Computed values

formula; system; functional; remark; adsorption energy before reaction (negative if bound) [eV]; ΔE_rxn (separated reactants → product) [eV]
amorphous InGaZnO4 with an OH coverage of 6.9 nm⁻²; etch step HF(g) → F (on 1 In) + H (on 1 O) (HF splitting its H-F bond, starting over Zn and O), A = 1.16 nm² per surface cell; rev-vdW-DF2//r2SCAN+rVV10; "not checked against measurements; one patch of a glass that a learned potential made; the surface is metastable, as it has a lower form"; -0.77; -0.73